DFT (PBEsol) predicts that hexagonal erbium disilicide (-2% [0001] uniaxial strain) has a spin polarization near the Fermi level of -84.04 %, a maximum atom-resolved spin moment of 2.407 μ_B and a uniaxial stress (tension positive) of -2.205 GPa.
PET-OMAD-S (machine-learned potential) predicts that WP in P-6m2 has a bulk modulus K of 244 GPa.